{"formula": "Sc2YAlSi4O14", "sg": "C2", "xc": "GGA-PBEsol", "remark": "doubtful", "hole effective mass (harmonic mean over directions) [m0]": 2.801}